Computed values

1. an isolated pair of neutral I and Hf atoms, lowest electronic state found: scalar-relativistic r2SCAN relative energy E_rel of the second-lowest vs. the lowest electronic configuration found at 1.4 Å 0.81 eV, relative energy E_rel of the second-lowest vs. the lowest electronic configuration found at 1.5 Å 0.77 eV, relative energy E_rel of the second-lowest vs. the lowest electronic configuration found at 1.6 Å 0.11 eV, relative energy E_rel of the second-lowest vs. the lowest electronic configuration found at 1.8 Å 0.40 eV, relative energy E_rel of the second-lowest vs. the lowest electronic configuration found at 2 Å 0.55 eV, relative energy E_rel of the second-lowest vs. the lowest electronic configuration found at 2.2 Å 0.51 eV
2. an isolated pair of neutral Re and Au atoms, lowest electronic state found: scalar-relativistic r2SCAN relative energy E_rel of the second-lowest vs. the lowest electronic configuration found at 2 Å 0.29 eV, relative energy E_rel of the second-lowest vs. the lowest electronic configuration found at 2.2 Å 0.56 eV, relative energy E_rel of the second-lowest vs. the lowest electronic configuration found at 2.4 Å 0.70 eV
3. single gas-phase pair of neutral In and Pb atoms, lowest-energy electronic solution found: scalar-relativistic r2SCAN relative energy E_rel of the second-lowest vs. the lowest electronic configuration found at 0.9 Å 0.66 eV, relative energy E_rel of the second-lowest vs. the lowest electronic configuration found at 1.2 Å 0.42 eV, relative energy E_rel of the second-lowest vs. the lowest electronic configuration found at 1.3 Å 0.64 eV, relative energy E_rel of the second-lowest vs. the lowest electronic configuration found at 2 Å 0.41 eV, relative energy E_rel of the second-lowest vs. the lowest electronic configuration found at 2.2 Å 0.15 eV, relative energy E_rel of the second-lowest vs. the lowest electronic configuration found at 2.4 Å 0.59 eV
4. single gas-phase pair of neutral He and Ba atoms, lowest-energy electronic solution found: scalar-relativistic r2SCAN relative energy E_rel of the second-lowest vs. the lowest electronic configuration found at 0.35 Å 0.25 eV, relative energy E_rel of the second-lowest vs. the lowest electronic configuration found at 0.4 Å 0.50 eV, relative energy E_rel of the second-lowest vs. the lowest electronic configuration found at 0.45 Å 0.31 eV, relative energy E_rel of the second-lowest vs. the lowest electronic configuration found at 0.5 Å 0.10 eV, relative energy E_rel of the second-lowest vs. the lowest electronic configuration found at 0.6 Å 0.10 eV, relative energy E_rel of the second-lowest vs. the lowest electronic configuration found at 0.7 Å 0.18 eV
5. single gas-phase pair of neutral Xe and Lu atoms, lowest-energy electronic solution found: scalar-relativistic r2SCAN relative energy E_rel of the second-lowest vs. the lowest electronic configuration found at 2.6 Å 0.13 eV, relative energy E_rel of the second-lowest vs. the lowest electronic configuration found at 2.8 Å 0.14 eV, relative energy E_rel of the second-lowest vs. the lowest electronic configuration found at 3 Å 0.13 eV, relative energy E_rel of the second-lowest vs. the lowest electronic configuration found at 3.25 Å 0.11 eV, relative energy E_rel of the second-lowest vs. the lowest electronic configuration found at 3.5 Å 0.09 eV, relative energy E_rel of the second-lowest vs. the lowest electronic configuration found at 3.75 Å 0.07 eV
6. single gas-phase pair of neutral Sc and Ni atoms, lowest-energy electronic solution found: scalar-relativistic r2SCAN relative energy E_rel of the second-lowest vs. the lowest electronic configuration found at 1 Å 0.53 eV, relative energy E_rel of the second-lowest vs. the lowest electronic configuration found at 1.1 Å 0.37 eV, relative energy E_rel of the second-lowest vs. the lowest electronic configuration found at 1.2 Å 0.21 eV, relative energy E_rel of the second-lowest vs. the lowest electronic configuration found at 1.3 Å 0.06 eV, relative energy E_rel of the second-lowest vs. the lowest electronic configuration found at 1.4 Å 0.08 eV, relative energy E_rel of the second-lowest vs. the lowest electronic configuration found at 1.5 Å 0.22 eV
7. single gas-phase pair of neutral Mo and Re atoms, lowest-energy electronic solution found: scalar-relativistic r2SCAN relative energy E_rel of the second-lowest vs. the lowest electronic configuration found at 0.9 Å 0.37 eV, relative energy E_rel of the second-lowest vs. the lowest electronic configuration found at 1 Å 0.29 eV, relative energy E_rel of the second-lowest vs. the lowest electronic configuration found at 1.1 Å 0.14 eV, relative energy E_rel of the second-lowest vs. the lowest electronic configuration found at 1.2 Å 0.06 eV, relative energy E_rel of the second-lowest vs. the lowest electronic configuration found at 1.3 Å 0.29 eV, relative energy E_rel of the second-lowest vs. the lowest electronic configuration found at 1.4 Å 0.54 eV
8. an isolated pair of neutral Cs and Ta atoms, lowest electronic state found: scalar-relativistic r2SCAN relative energy E_rel of the second-lowest vs. the lowest electronic configuration found at 1.1 Å 0.86 eV, relative energy E_rel of the second-lowest vs. the lowest electronic configuration found at 1.2 Å 0.57 eV, relative energy E_rel of the second-lowest vs. the lowest electronic configuration found at 1.3 Å 0.27 eV, relative energy E_rel of the second-lowest vs. the lowest electronic configuration found at 1.4 Å 0.18 eV, relative energy E_rel of the second-lowest vs. the lowest electronic configuration found at 1.5 Å 0.76 eV, relative energy E_rel of the second-lowest vs. the lowest electronic configuration found at 1.6 Å 0.94 eV
9. single gas-phase pair of neutral Ru and Bi atoms, lowest-energy electronic solution found: scalar-relativistic r2SCAN relative energy E_rel of the second-lowest vs. the lowest electronic configuration found at 1.5 Å 0.75 eV, relative energy E_rel of the second-lowest vs. the lowest electronic configuration found at 1.6 Å 0.77 eV, relative energy E_rel of the second-lowest vs. the lowest electronic configuration found at 1.8 Å 0.20 eV, relative energy E_rel of the second-lowest vs. the lowest electronic configuration found at 2 Å 0.33 eV, relative energy E_rel of the second-lowest vs. the lowest electronic configuration found at 2.2 Å 0.11 eV, relative energy E_rel of the second-lowest vs. the lowest electronic configuration found at 2.4 Å 0.01 eV
10. an isolated pair of neutral O and F atoms, lowest electronic state found: scalar-relativistic r2SCAN (remark: the basis may hold a barely bound electron too tightly) relative energy E_rel of the second-lowest vs. the lowest electronic configuration found at 0.7 Å 0.64 eV
11. an isolated pair of neutral I and Ir atoms, lowest electronic state found: scalar-relativistic r2SCAN relative energy E_rel of the second-lowest vs. the lowest electronic configuration found at 1.6 Å 0.94 eV, relative energy E_rel of the second-lowest vs. the lowest electronic configuration found at 1.8 Å 0.79 eV, relative energy E_rel of the second-lowest vs. the lowest electronic configuration found at 2 Å 0.24 eV, relative energy E_rel of the second-lowest vs. the lowest electronic configuration found at 2.2 Å 0.07 eV
12. single gas-phase pair of neutral Ag and Lu atoms, lowest-energy electronic solution found: scalar-relativistic r2SCAN relative energy E_rel of the second-lowest vs. the lowest electronic configuration found at 1.5 Å 0.22 eV, relative energy E_rel of the second-lowest vs. the lowest electronic configuration found at 1.6 Å 0.06 eV, relative energy E_rel of the second-lowest vs. the lowest electronic configuration found at 1.8 Å 0.16 eV, relative energy E_rel of the second-lowest vs. the lowest electronic configuration found at 2 Å 0.37 eV, relative energy E_rel of the second-lowest vs. the lowest electronic configuration found at 2.2 Å 0.52 eV, relative energy E_rel of the second-lowest vs. the lowest electronic configuration found at 2.4 Å 0.57 eV